Q: What does r2SCAN+rVV10 give for RbAu in P63/mmc?
A: The density is 6.54 g/cm³, the cohesive energy is 2.58 eV/atom and the states at Fermi level is 0.413 per eV per atom.
In the lab, RbAu (CsCl type, Pm-3m) shows a density of 6.78 g/cm³.

Task: estimate the r2SCAN+rVV10 result for BaI2 in Pmn21.
Answer: density 4.53 g/cm³ and cohesive energy 3.76 eV/atom
Measurements on BaI2 (C23, Pnma) find a density of 5.15 g/cm³. Measurements on BaI2 (Pnma) find a cohesive energy of 236.3 kcal/mol.

Q: What does r²SCAN give for Ga3Al5 in Cmmm?
A: The density is 4.37 g/cm³, the energy above competing phases is 75 meV/atom, the cohesive energy is 3.23 eV/atom and the states at Fermi level is 0.37 per eV per atom.

Task: estimate the r²SCAN result for I$_2$KNaO$_6$ in R3.
Answer: density 4.02 g/cm³, energy above competing phases 18 meV/atom and cohesive energy 3.11 eV/atom

Task: estimate the PBE result for Bi$_3$LiPt$_2$ in P$\bar{4}$m2.
Answer: density 11.40 g/cm³, energy above competing phases 34 meV/atom, cohesive energy 3.69 eV/atom and states at Fermi level 0.45 per eV per atom

Q: What does r²SCAN give for ordered Ba0.5Ca0.5TiO3 in R3, No. 146?
A: The density is 4.99 g/cm³, the energy above competing phases is 44 meV/atom and the cohesive energy is 6.44 eV/atom.

Q: What does r²SCAN give for Lu3Si5H in P-62m?
A: The density is 7.34 g/cm³, the energy above competing phases is 30 meV/atom, the cohesive energy is 4.87 eV/atom and the states at Fermi level is 0.16 per eV per atom.

Task: estimate the r2SCAN+D4 result for BrClN$_2$ in Pmma.
Answer: density 2.08 g/cm³ and energy above competing phases 21 meV/atom

Q: What does r2SCAN+rVV10 give for F$_4$K$_4$O$_6$Ti$_3$ in Fmm2?
A: The density is 3.47 g/cm³ and the cohesive energy is 5.40 eV/atom.

Task: estimate the r2SCAN+rVV10 result for BrCl$_3$InTl$_3$ in R3m.
Answer: density 6.75 g/cm³, energy above competing phases 28 meV/atom and cohesive energy 2.97 eV/atom

Task: estimate the PBE result for hexagonal Laves phase Al$_2$Zr.
Answer: density 4.53 g/cm³, energy above competing phases -37 meV/atom, cohesive energy 4.89 eV/atom and states at Fermi level 0.35 per eV per atom
In the lab, it shows a density of 4.561 g/cm³ (X-ray density).

Task: estimate the r2SCAN+D4 result for HfNI in R-3m.
Answer: density 8.47 g/cm³ and energy above competing phases 53 meV/atom

Task: estimate the r²SCAN result for AlGa$_3$In in I4mm.
Answer: density 5.75 g/cm³, energy above competing phases 74 meV/atom, cohesive energy 2.83 eV/atom and states at Fermi level 0.37 per eV per atom

Task: estimate the r²SCAN result for tetragonal scheelite BiVO4 in I41/a.
Answer: density 7.06 g/cm³, energy above competing phases -62 meV/atom and cohesive energy 5.17 eV/atom
Experiment gives BiVO4 (pucherite, Pbcn) a density of 6.57 g/cm³.

Task: estimate the r²SCAN result for Be2SiC2 in P42/nmc.
Answer: density 2.84 g/cm³, energy above competing phases 187 meV/atom and cohesive energy 5.61 eV/atom

Task: estimate the r²SCAN result for GePtSe in Pca2$_1$.
Answer: density 10.33 g/cm³, energy above competing phases -187 meV/atom and cohesive energy 4.65 eV/atom
In experiments on GePtSe (Pca21), the density is 10.57 g/cm³ (X-ray density).

Q: What does PBE give for MS2-BLi in P6$_3$/mmc?
A: The density is 1.30 g/cm³, the energy above competing phases is -15 meV/atom, the cohesive energy is 4.11 eV/atom and the states at Fermi level is 0.17 per eV per atom.

Task: estimate the r2SCAN+rVV10 result for In$_3$SbTe$_2$ in I4/mmm.
Answer: density 6.93 g/cm³, energy above competing phases 51 meV/atom, cohesive energy 2.93 eV/atom and states at Fermi level 0.29 per eV per atom

Task: estimate the r²SCAN result for T2-MgAl2C2 in P-3m1.
Answer: density 2.98 g/cm³, energy above competing phases -35 meV/atom and cohesive energy 5.01 eV/atom

Task: estimate the rev-vdW-DF2 result for Pt$_2$ScTe$_6$ in P$\bar{3}$m1.
Answer: density 8.36 g/cm³, energy above competing phases -2 meV/atom and states at Fermi level 0.24 per eV per atom

Q: What does r²SCAN give for Li2Mo3Ir15 in C2/m?
A: The density is 18.80 g/cm³, the energy above competing phases is 33 meV/atom, the cohesive energy is 6.61 eV/atom and the states at Fermi level is 0.63 per eV per atom.

Q: What does r²SCAN give for Ga$_4$Pt in P4/mmm?
A: The density is 8.24 g/cm³, the energy above competing phases is 57 meV/atom and the states at Fermi level is 0.29 per eV per atom.

Q: What does r2SCAN+rVV10 give for CsHS in P4/nmm?
A: The density is 3.58 g/cm³, the energy above competing phases is 20 meV/atom and the cohesive energy is 3.02 eV/atom.

Q: What does r²SCAN give for MoO$_6$RbV in P1?
A: The density is 4.13 g/cm³, the energy above competing phases is 18 meV/atom and the cohesive energy is 5.46 eV/atom.